crystal; space group; system; method; defect formation enthalpy ΔHf [eV]
indium bismuth telluride (In₅Bi₂Te); Fmm2; neutral bismuth on the tellurium site, 32-atom cell, from the pure elements; r2SCAN meta-GGA; 0.63